DFT results

monolayer SnSe on Cu(110) was studied in r2SCAN+rVV10 with HSE06 band edges (remark: the sheet didn't stay whole; this method failed a lab check: a barrier's change between two contacts, against spectra), where its Schottky barrier height for electrons equals 0.523 eV and its Schottky barrier height for holes equals 1.02 eV.
Within r2SCAN+rVV10 with HSE06 band edges, NiAl(110) on LaScO3(001) (orthorhombic perovskite structure) is found to have a Schottky barrier height for electrons of 2.14 eV.
the Fm-3m gold(110)/R-3m LaSb5O12(10-14) contact was studied in r2SCAN+rVV10 with HSE06 band edges (remark: this method failed a lab check: a barrier's change between two metals on one substrate), where its Schottky barrier height for electrons equals 1.99 eV and its Schottky barrier height for holes equals 2.72 eV.
P-3m1 Ni2In3(01-11) on I4/mmm Ca4Bi2O(001) was studied in r2SCAN+rVV10 with HSE06 band edges (remark: this method failed a lab check: a barrier's change between two metals on one substrate), where its Schottky barrier height for electrons equals 0.883 eV and its Schottky barrier height for holes equals 0.0403 eV.
Within r2SCAN+rVV10 with HSE06 band edges, copper(111) deposited on YLF(101) is found to have a Schottky barrier height for electrons of 4.34 eV.
Within r2SCAN+rVV10 with HSE06 band edges, the I4/mcm diiron boride (101)/P-1 magnesium pyrovanadate (010) contact (remark: this method failed a lab check: a barrier's change between two metals on one substrate) is found to have a Schottky barrier height for electrons of 0.596 eV and a Schottky barrier height for holes of 3.63 eV.
the Fm-3m silver(111)/P-3m1 hafnium disulfide (0001) contact was studied in r2SCAN+rVV10 with HSE06 band edges (remark: this method failed a lab check: a barrier's change between two metals on one substrate), where its Schottky barrier height for electrons equals 0.223 eV and its Schottky barrier height for holes equals 1.62 eV.
the P63/mmc carbon(0001)/Cmc21 disilicon dinitride oxide (010) contact was studied in r2SCAN+rVV10 with HSE06 band edges (remark: this method failed a lab check: a barrier's change between two metals on one substrate), where its Schottky barrier height for electrons equals 3.56 eV and its Schottky barrier height for holes equals 3.09 eV.